Simulation summary

We ran PBEsol+D3 on a (112̄0)-oriented surface of Al₂B₂P₃As (space group P3m1) (5.3 Å slab) and found that its electron affinity is 4.68 eV.
When a (100)-oriented surface of Ca₂SrBaSb₂O (space group I4mm) (4.8 Å slab) is calculated with HSE06, the electron affinity is 1.50 eV.
When a (112̄0)-oriented surface of VMnInF₆ (space group P312) (5.5 Å slab) is calculated with HSE06, the electron affinity is 2.50 eV.
When a (112̄0)-oriented surface of BeCs₄P₂ (space group R3̄m) (12.0 Å slab) is calculated with HSE06, the electron affinity is 1.34 eV.
We ran r²SCAN+D3(BJ)-ATM on the (101) surface of Ba3In2O4S2 (space group I4/mmm) (4.2 Å film) and found that its electron affinity is 3.59 eV.
When a (110)-oriented surface of antifluorite Li₂S (16.1 Å slab) is calculated with r²SCAN, the electron affinity is 1.67 eV.
We ran HISS on a slab model of the (010) surface of ZnCdMgTe₃ (roughly 9 angstroms thick, using the ordered phase's crystallographic axes, outermost tellurium atoms replaced by sulfur) and found that its electron affinity is 3.64 eV.
We ran r²SCAN on a (100)-oriented surface of zircon-type VHoO₄ (3.6 Å slab) and found that its electron affinity is 5.10 eV.
When a (101)-oriented surface of AlSb (space group P4₂/mnm) (11.3 Å slab) is calculated with HISS+SOC, the electron affinity is 3.92 eV. Measurements on AlSb (zincblende, F-43m) find an electron affinity of 3.65 eV.
When a (112̄0)-oriented surface of BiZnSrH (space group P3m1) (11.2 Å slab) is calculated with r²SCAN+D4, the electron affinity is 2.97 eV.
We ran r²SCAN on the (0001) surface of NiSe (space group P63/m) (3.7 Å film) and found that its electron affinity is 5.03 eV.
When the (010) surface of Mg6S5Se (space group C2/m) (11.1 Å film) is calculated with LDA, the electron affinity is 3.89 eV.
We ran r²SCAN+D3(BJ)-ATM on a (101)-oriented surface of tetragonal scheelite VBiO₄ (space group I4₁/a) (14.0 Å slab) and found that its electron affinity is 3.60 eV.
When a (112̄0)-oriented surface of AuSrAs (space group P6̄m2) (4.4 Å slab) is calculated with N12-SX (remark: doubtful: this k-mesh is coarse for a metal), the electron affinity is 2.51 eV.
When a two-dimensional (2D) nanosheet of TeSe₂ (space group C2) (N = 5 layers) is calculated with r²SCAN+D3(BJ)+SOC, the electron affinity is 4.09 eV.
When the (100) surface of Tl2HgSnTe4 (space group I-42m) (12.6 Å film) is calculated with WC, the electron affinity is 4.57 eV.
We ran rVV10 on a two-dimensional (2D) nanosheet of TeO₃ (space group C2/m) (1-layer-thick film) and found that its electron affinity is 7.02 eV.
We ran PBEsol on a neutral vacancy on the Hf sublattice (VHf) in a sheet of HfSeHBr (36-atom supercell) (remark: doubtful) and found that its electron affinity is 5.60 eV.
We ran HLE17 on the (010) surface of GaAlTe3 (space group Cc) (6.3 Å film) and found that its electron affinity is 5.31 eV.
We ran r²SCAN on the (010) surface of ZnSnO3 (space group Pnc2) (15.6 Å film) and found that its electron affinity is 4.69 eV.
When a (101̄0)-oriented surface of SnPb₅S₄Se₂ (space group P3̄m1) (10.9 Å slab) is calculated with SOGGA, the electron affinity is 4.00 eV.
We ran HSE06 on the (010) surface of SrTlO2Br (space group P21/m) (6.5 Å film) and found that its electron affinity is 2.71 eV.
We ran r²SCAN+D3(BJ)-ATM on a (112̄0)-oriented surface of ScSH (space group P6̄m2) (6.9 Å slab) and found that its electron affinity is 3.69 eV.
When a (010)-oriented surface of SnAg₂Se₃ (space group Cmc2₁) (3.7 Å slab) is calculated with LDA, the electron affinity is 4.44 eV.